Computed values

We ran PBE on trigonal SrFe₂O₆ (space group P3̄1m) and found that its largest atomic magnetic moment is 2.04 Bohr magnetons, its spontaneous magnetization is 0.00 T and its energy by which FM order is favored over the best competing order is -157 meV per magnetic atom.
When triclinic Na₂Fe₂Cl₉ (space group P1̄) is calculated with r²SCAN+rVV10, the largest atomic magnetic moment is 3.74 Bohr magnetons, the spontaneous magnetization is 0.00 T and the energy by which FM order is favored over the best competing order is -3 meV per magnetic atom.